Simulation summary

According to r2SCAN+rVV10, 1:2 ordered perovskite Ba3MgNb2O9 (01-11) deposited on cubic BaSnO3 (100) has a work of separation of 2.96 J/m², a shortest distance across of 2.01 Å and an interface dipole of -2.13 eV. According to r2SCAN+rVV10, fcc Pt (110) deposited on chalcopyrite MgGeP2 (110) (remark: this method failed a lab check: work of separation) has a work of separation of 3.70 J/m². According to r2SCAN+rVV10, β-PbF2 (111) deposited on trigonal HfS2 (0001) has a work of separation of 0.266 J/m², a shortest distance across of 3.06 Å and an interface dipole of 0.223 eV. According to r2SCAN+rVV10, Pd (001)/SiO2 (0001) (quartz type) (remark: this method failed a lab check: a work of adhesion's change between two substrates) has a work of separation of 0.410 J/m², a work of adhesion (at most twice the metal's surface energy) of 0.414 J/m² and a contact angle of 143 degrees. At the r2SCAN+rVV10 level, cubic AlP (110) deposited on cubic CeO2 (110) shows a work of separation of 2.03 J/m², a shortest distance across of 1.79 Å and an interface dipole of 2.40 eV. At the r2SCAN+rVV10 level, Pnma CaSnO3(010) on Fm-3m CaS(100) shows a work of separation of 2.06 J/m², a shortest distance across of 2.33 Å and an interface dipole of 0.538 eV. At the r2SCAN+rVV10 level, cubic TiCoSb (110) deposited on cubic antiperovskite Ca3PN (110) shows a work of separation of 1.21 J/m², a shortest distance across of 1.83 Å and an interface dipole of 2.20 eV. According to r2SCAN+rVV10, hexagonal Ti2GaC (0001) deposited on cubic BeS (100) (remark: this method failed a lab check: work of separation) has a work of separation of 2.50 J/m². According to r2SCAN+rVV10, Ta (110)/cubic perovskite-type KTaO3 (110) (remark: this method failed a lab check: a work of adhesion's change between two substrates) has a work of separation of 1.99 J/m², a work of adhesion (at most twice the metal's surface energy) of 1.99 J/m² and a contact angle of 108 degrees. According to r2SCAN+rVV10, cubic NaBr (100) deposited on cubic CsBr (110) has a work of separation of 0.286 J/m², a shortest distance across of 3.11 Å and an interface dipole of 0.898 eV. At the r2SCAN+rVV10 level, I4/mmm PbF4(001) on F-43m CdS(110), fit 2 shows a work of separation of 0.777 J/m², a shortest distance across of 1.64 Å and an interface dipole of 2.51 eV. According to r2SCAN+rVV10, tetragonal MnF2 (110) deposited on wurtz-stannite AgCd2GaS4 (100) has a work of separation of 0.678 J/m², a shortest distance across of 2.30 Å and an interface dipole of 0.273 eV. According to r2SCAN+rVV10, rhombohedral PdCoO2 (0001) deposited on cubic Sc3InN (111), coincidence cell 4 has a work of separation of 5.61 J/m², a shortest distance across of 1.91 Å and a contact potential of 3.89 eV. According to r2SCAN+rVV10, rhombohedral Y2C (10-14) deposited on hexagonal Ru7B3 (10-10), coincidence cell 2 has a work of separation of 3.86 J/m², a shortest distance across of 1.57 Å and a contact potential of -2.01 eV. According to r2SCAN+rVV10, I4/mmm In(001) on P42/mnm MgSb2O6(100) (remark: this method failed a lab check: work of separation) has a work of separation of 1.19 J/m². At the r2SCAN+rVV10 level, tetragonal Ta3B2 (100) deposited on cubic LaPd3 (111) shows a work of separation of 3.29 J/m², a shortest distance across of 2.19 Å and a contact potential of 0.532 eV. At the r2SCAN+rVV10 level, tetragonal Sn (110) deposited on hexagonal GaN (10-10) (remark: this method failed a lab check: work of separation) shows a work of separation of 1.42 J/m². According to r2SCAN+rVV10, P42/mnm IrO2(100) on C2/c Lu2SiO5(20-1) (remark: this method failed a lab check: work of separation) has a work of separation of 1.85 J/m². At the r2SCAN+rVV10 level, cubic CaF2 (110) deposited on orthorhombic Bi2S3 (100) shows a work of separation of 0.355 J/m², a shortest distance across of 2.75 Å and an interface dipole of -0.941 eV. According to r2SCAN+rVV10, cubic LiBr (110) deposited on cubic CsBr (110), coincidence cell 2 has a work of separation of 0.246 J/m², a shortest distance across of 2.57 Å and an interface dipole of 0.519 eV. At the r2SCAN+rVV10 level, cubic ScPt (110) deposited on rhombohedral InF3 (10-11) (remark: this method failed a lab check: work of separation) shows a work of separation of 2.78 J/m². According to r2SCAN+rVV10, cubic ScS (100) deposited on MAX-phase Ti2AlN (0001), coincidence cell 2 has a work of separation of 2.60 J/m², a shortest distance across of 2.50 Å and a contact potential of -2.14 eV. According to r2SCAN+rVV10, Fm-3m NaBr(110) on P31c Ge3N4(10-10) has a work of separation of 1.03 J/m², a shortest distance across of 2.30 Å and an interface dipole of -0.404 eV. At the r2SCAN+rVV10 level, hexagonal AlN (10-10) deposited on cubic BP (100) shows a work of separation of 2.39 J/m², a shortest distance across of 1.41 Å and an interface dipole of -0.800 eV. At the r2SCAN+rVV10 level, orthorhombic SrGd2O4 (101) deposited on tetragonal HfO2 (100), coincidence cell 3 shows a work of separation of 1.81 J/m², a shortest distance across of 2.05 Å and an interface dipole of -1.38 eV. At the r2SCAN+rVV10 level, tetragonal Ta4N5 (001) deposited on cubic Sc2O3 (100) (remark: this method failed a lab check: work of separation) shows a work of separation of 1.94 J/m². According to r2SCAN+rVV10, rock-salt MgO (100) deposited on orthorhombic CuSbS2 (001) has a work of separation of 0.456 J/m², a shortest distance across of 2.93 Å and an interface dipole of -0.357 eV. At the r2SCAN+rVV10 level, cubic LiCl (100) deposited on orthorhombic ScAlO3 (001) shows a work of separation of 0.745 J/m², a shortest distance across of 1.89 Å and an interface dipole of -0.388 eV. According to r2SCAN+rVV10, Fm-3m Au(100) on Pm-3m CsPbCl3(100) (remark: this method failed a lab check: work of separation) has a work of separation of 0.587 J/m². At the r2SCAN+rVV10 level, R-3m Y2C(10-14) on Cmcm ZrGe2(010) shows a work of separation of 2.82 J/m², a shortest distance across of 2.27 Å and a contact potential of -0.792 eV. At the r2SCAN+rVV10 level, I-42d AgInSe2(110) on F-43m CdS(110) shows a work of separation of 0.977 J/m², a shortest distance across of 2.45 Å and an interface dipole of 0.173 eV. At the r2SCAN+rVV10 level, trigonal GeO2 (10-10) deposited on tetragonal Ba3SiO5 (110) shows a work of separation of 2.92 J/m², a shortest distance across of 1.73 Å and an interface dipole of 1.98 eV.